[PBE] wurtzite InN (P63mc): min. optical phonon freq. at Γ (imag. as negative) = 83.93 1/cm
[PBEsol] Pt3Ta (#221): min. optical phonon freq. at Γ (imag. as negative) = 104.1 1/cm